When monoclinic CaLa2RuC4 in C2/m is calculated with r²SCAN, the real part of the dielectric function at 633 nm is -0.50 and the absorptive part ε2 of the complex permittivity for 633 nm light is 13.